First-principles data

[HSE06 on r²SCAN geometries] amorphous InGaZnO4 of low density (5.24 g/cm³), In atom (neighbours O at 2.10, 2.15, 2.18, 2.27 and 2.33 Å; nearest metal Ga at 2.92 Å; 2.03 Å from the defect) at an O vacancy (charge +1; the missing O was bonded to 2 In and 1 Zn; nearest metals In at 2.0 Å, In at 2.0 Å, Zn at 2.2 Å, Zn at 3.1 Å and Ga at 3.1 Å) (remark: not checked against measurements; a learned potential made the glass; this method's Ga and In couplings were 30 to 70% too small in two measured radicals; the isotropic part lacks core polarization; this form is never the stable one in HSE06): ¹¹⁵In Fermi contact hyperfine coupling = 989 MHz, ¹¹⁵In A-tensor principal value (smallest by absolute value) = 953 MHz, intermediate-magnitude principal value of the ¹¹⁵In hyperfine tensor = 954 MHz, largest-magnitude principal value of the ¹¹⁵In hyperfine tensor = 1059 MHz